Q: What does PET-MAD-S 1.6 (machine-learned potential) give for tungsten on the niobium site in CN3Nb2Ti2 (I4/mmm, #139) (sublattice concentration 1/8)?
A: The substitution energy E_sub is 2.27 eV.

Q: What does PBEsol give for aluminum on the zinc site in BeO2Zn (I-42d, #122) (sublattice concentration 1/8)?
A: The substitution energy E_sub is -1.27 eV.